Simulation summary

Q: What does r²SCAN+rVV10 give for the reaction Co(CO)3(NO) → Co(CO)2(NO)* + CO (neutral ligand's displacement) on α-cristobalite SiO2(101) with 4.9 single silanols per nm² (1.63 nm² cell)?
A: The interatomic distance of the newly created Co-O bond in the reaction product is 2.09 Å.